DFT results

monoclinic TiMn₂Te₄ in C2/m, monoclinic | r2SCAN+rVV10 | ΔH_f: -0.63 eV per atom
orthorhombic Cd₂PdY in Cmcm, orthorhombic, (0 1 0)-oriented surface | r2SCAN | r2SCAN molecular adsorption energy of N₂: -0.79 eV
trigonal CuTbTe₂ in P3m1, trigonal | HSE06 (remark: 4f levels left out) | calculated smallest direct band-gap energy E_g,dir: 2.04 eV
tetragonal CuTbOS in P4/nmm, tetragonal | r2SCAN | K_0: 101 GPa
rhombohedral InGe₆Te₈ in R-3, rhombohedral, compare: mixture | LDA against the same mixture relaxed again | energy above the competing phase assemblage in the local-density approximation: 82 meV per atom
rhombohedral Sc₈C₃OS₄ in R-3m, rhombohedral | r2SCAN+rVV10 | ΔH_f: -1.89 eV per atom
cubic GaSc₃N in Pm-3m, cubic | r2SCAN+rVV10 | modulus of rigidity: 97 GPa | Young's modulus E: 230 GPa
AgGaTe2 in I-42d | the study of doping limits (r2SCAN+rVV10, against HSE06's band edges) | n-type pinning energy below the CBM: 0.53 eV | E_pin(p-type) − E_VBM: -0.29 eV | larger of the doping-limit offsets E_C − E_lim(n) and E_lim(p) − E_V: 0.53 eV
ScFeIr in Imma | r2SCAN | maximum local moment m_max: 2.80 μ_B | net magnetization: 0.63 T | absolute DOS spin polarization at E_F: 10 % | energy by which FM order is favored over the best competing order: 23 meV per magnetic atom
orthorhombic Si₂CN₄ in Aea2, orthorhombic | HSE06 | calculated band gap E_g: 5.79 eV
triclinic Ti₃Zr₁₂PtPb₁₆O₄₈ in P1, triclinic | HSE06 | calculated band gap E_g: 3.80 eV
monoclinic ZnNaKAs₂O₇ in P2₁/c, monoclinic | r2SCAN | volume: 15.3 Å³/atom
orthorhombic AgBa in Pnma, orthorhombic | r2SCAN | mass density: 5.63 g/cm³ | decomposition energy ΔE_d (compound minus competing phases): -21 meV per atom | atomization energy per atom: 2.72 eV per atom | DOS at the Fermi level: 0.66 per eV per atom; vs measured: density = 5.68 g/cm³ (FeB type, X-ray diffraction)
tetragonal GaHg₂AgTe₄ in I-42m, tetragonal | r2SCAN | ΔH_f: -0.27 eV per atom
Zr2Ga in I4/mcm | r2SCAN | mass density: 6.86 g/cm³ | decomposition energy ΔE_d (compound minus competing phases): -13 meV per atom | atomization energy per atom: 5.27 eV per atom | DOS at the Fermi level: 0.85 per eV per atom
cubic DyLiRb₂Br₆ in Fm-3m, cubic | r2SCAN+rVV10 | mass density: 4.27 g/cm³ | decomposition energy ΔE_d (compound minus competing phases): 11 meV per atom
orthorhombic Cd₄OS₃ in Pmn2₁, orthorhombic | HSE06+D3 | calculated band gap E_g: 1.84 eV
orthorhombic PdBaS₂ in Cmcm, orthorhombic | r2SCANh | ΔH_f: -1.50 eV per atom
orthorhombic Fe₄BaCsAs₄ in Cmmm, orthorhombic | r2SCAN | maximum local moment m_max: 2.94 μ_B | net magnetization: 0.00 T | absolute DOS spin polarization at E_F: 0.00 % | energy by which FM order is favored over the best competing order: -265 meV per magnetic atom
hexagonal Sc₃TlN₂ in P6₃/mmc, hexagonal, (10-11)-oriented surface | r2SCAN | surface energy: 1.45 J/m2
Ni2Zn11 in I-43m | r2SCAN | net magnetization: 0.00 μB/atom
wurtz-stannite MgCu₂SiSe₄, pair: Cu Mg | PET-MAD, in a cluster expansion on structures that the potential relaxed and DFT didn't | disordering temperature T_dis (MLIP-CE): 810 K | complete disordering temperature (MLIP-based cluster expansion): 2410 K | antisite fraction at 1000 K from an MLIP-based cluster expansion: 40.3 % | energy of ordering from the cluster expansion of a machine-learned force field: 19 meV per atom
sulvanite-type copper vanadium telluride | a search for surface states (r2SCAN+rVV10) | calculated extent of unoccupied surface states into the band gap: 0.15 eV | calculated energy by which filled surface states extend into the bandgap: 0.00 eV | calculated part of the energy gap E_g taken up by surface states: 0.15 eV
tetragonal Ga₂Mo₂Nb in P4/mbm, tetragonal, (2 1 1)-oriented surface | r2SCAN+rVV10 | surface energy: 2.29 J/m2